First-principles data

According to ωB97X-D3(BJ), the gas-phase reaction MoF6 + cyclo[CH2SiH2CH2SiH2] → Mo(CH2SiH2CH2SiH2F)F5 (second reactant: a molecular model of a carbosilane ring of two Si; surface modeled: a low-k organosilicate) has a Mo-F distance (broken bond, in the product) of 4.31 Å, a Mo-F Mayer bond order (broken bond, in the product) of 0.00, a Mo-C distance (new bond in the product) of 2.07 Å, a Mo-C Mayer bond order (new bond in the product) of 1.15, a Si-F distance (new bond in the product) of 1.61 Å and a Si-F Mayer bond order (new bond in the product) of 1.03. At the ωB97X-D3(BJ) level, the transition state of the gas-phase silylation MoF5 + Si2H6 → Mo(SiH3)F4 + SiH3F (doublet path) shows a Mo-F distance (breaking bond) of 2.31 Å, a Mo-F Mayer bond order (breaking bond) of 0.21, a Si-Si distance (breaking bond) of 2.50 Å, a Si-Si Mayer bond order (breaking bond) of 0.47, a Mo-Si distance (forming bond) of 2.51 Å and a Mo-Si Mayer bond order (forming bond) of 0.81. At the ωB97X-D3(BJ) level, the formation of MoOF3 and SiH3F from MoOF4 and SiH3 via gas-phase abstraction shows a Mo-F distance (reacting bond in the first reactant) of 1.84 Å, a Mo-F Mayer bond order (reacting bond in the first reactant) of 0.90 and a Hirshfeld charge on the Mo in the first reactant of 1.13 e. According to ωB97X-D3(BJ), the formation of MoO2F and SiH3F from MoO2F2 and SiH3 via gas-phase abstraction has a Mo-F distance (reacting bond in the first reactant) of 1.84 Å, a Mo-F Mayer bond order (reacting bond in the first reactant) of 0.82 and a Hirshfeld charge on the Mo in the first reactant of 1.10 e. At the ωB97X-D3(BJ) level, the reactant-side complex along the gas-phase reaction path from MoOF4 + Si(OH)2(OSiH3)2 to MoO(OSi(OH)(OSiH3)2)F3 + HF (singlet; second reactant: a molecular model of a geminal silanol; surface modeled: silica) shows a Mo-F distance (bond that the reaction breaks) of 1.84 Å, a Mo-F Mayer bond order (bond that the reaction breaks) of 0.92, a H-O distance (bond that the reaction breaks) of 0.96 Å, a H-O Mayer bond order (bond that the reaction breaks) of 0.91, a Mo-O distance (bond that the reaction forms) of 2.36 Å and a Mo-O Mayer bond order (bond that the reaction forms) of 0.25. At the ωB97X-D3(BJ) level, the reactant complex of the gas-phase reaction MoOF4 + HOSiH2OSiH2OH → MoO(OSiH2OSiH2OH)F3 + HF (singlet; path: proton relay through the neighboring OH; second reactant: a molecular model of a pair of neighbouring silanols; surface modeled: silica) shows a Mo-F distance (bond that the reaction breaks) of 1.88 Å, a Mo-F Mayer bond order (bond that the reaction breaks) of 0.80, a H-O distance (bond that the reaction breaks) of 0.97 Å, a Mo-O distance (bond that the reaction forms) of 2.37 Å, a Mo-O Mayer bond order (bond that the reaction forms) of 0.28 and a H-F distance (bond that the reaction forms) of 1.98 Å. According to ωB97X-D3(BJ), the transition state for protolytic elimination of HF from MoF6 + (CH3)3CNH2 to form Mo((CH3)3CNH)F5 in the gas phase (on the singlet surface) has a Mo-F distance (breaking bond) of 2.46 Å, a Mo-F Mayer bond order (breaking bond) of 0.38, a H-N distance (breaking bond) of 1.45 Å, a H-N Mayer bond order (breaking bond) of 0.23, a Mo-N distance (forming bond) of 2.05 Å and a Mo-N Mayer bond order (forming bond) of 0.93. At the ωB97X-D3(BJ) level, the gas-phase ligand-exchange reaction MoO2F2 + Al(C2H5)3 → MoO2(C2H5)F + Al(C2H5)2F shows a Mo-F distance (reacting bond in the first reactant) of 1.84 Å, a Mo-F Mayer bond order (reacting bond in the first reactant) of 0.82, a Hirshfeld charge on the Mo in the first reactant of 1.10 e, a Al-C distance (reacting bond in the second reactant) of 1.96 Å, a Al-C Mayer bond order (reacting bond in the second reactant) of 1.03 and a Hirshfeld charge on the Al in the second reactant of 0.57 e. According to ωB97X-D3(BJ), the gas-phase reaction MoOF4 + Si(OH)(NH2)3 → MoO(OSi(NH2)3)F3 + HF (second reactant: a molecular model of a silanol on nitride; surface modeled: silicon nitride) has a Mo-F distance (reacting bond in the first reactant) of 1.84 Å, a Mo-F Mayer bond order (reacting bond in the first reactant) of 0.90, a Hirshfeld charge on the Mo in the first reactant of 1.13 e, a H-O distance (reacting bond in the second reactant) of 0.96 Å and a H-O Mayer bond order (reacting bond in the second reactant) of 0.94. At the ωB97X-D3(BJ) level, the reaction MoF6(g) + SiH4(g) → Mo(SiH3)F5(g) + HF(g) shows a Mo-F distance (reacting bond in the first reactant) of 1.82 Å, a Mo-F Mayer bond order (reacting bond in the first reactant) of 0.97, a Hirshfeld charge on the Mo in the first reactant of 1.15 e, a H-Si distance (reacting bond in the second reactant) of 1.48 Å and a H-Si Mayer bond order (reacting bond in the second reactant) of 0.96. At the ωB97X-D3(BJ) level, the product complex of the gas-phase reaction MoF6 + Si(NH2)3 → MoF5 + SiF(NH2)3 (doublet; second reactant: a molecular model of a K centre, which is a threefold Si with an unpaired electron; surface modeled: silicon nitride) shows a Mo-F distance (bond that the reaction breaks) of 3.77 Å, a Mo-F Mayer bond order (bond that the reaction breaks) of 0.00, a Si-F distance (bond that the reaction forms) of 1.59 Å and a Si-F Mayer bond order (bond that the reaction forms) of 1.16. According to ωB97X-D3(BJ), the gas-phase reaction MoOF4 + C6H5OH → MoO(OC6H5)F3 + HF (second reactant: a molecular model of a phenolic hydroxyl; surface modeled: an oxidised carbon mask, or a resist) has a Mo-F distance (reacting bond in the first reactant) of 1.84 Å, a Mo-F Mayer bond order (reacting bond in the first reactant) of 0.90, a Hirshfeld charge on the Mo in the first reactant of 1.13 e, a H-O distance (reacting bond in the second reactant) of 0.96 Å and a H-O Mayer bond order (reacting bond in the second reactant) of 0.96.